[DFT-r2SCAN] hexagonal Zr3Ru3GeSi2 (space group P-62m): formation energy from the elements = -0.91 eV per atom
[DFT-PBEsol] tetragonal NiPtPd4Au2 (space group I4/mmm): volume = 14.8 Å3/atom
[SevenNet-l3i5 (machine-learned potential)] orthorhombic Ni5In3 (space group Cmmm), -1.6% (010) biaxial strain: energy relative to the unstrained structure = 3.583 meV/atom, mean biaxial stress (tension positive) = -2.567 GPa
[DFT-r2SCAN] monoclinic La3Te2S2 (space group C2/m): ⟨d_NN⟩ (La site, 6-fold coordination) = 3.069 Å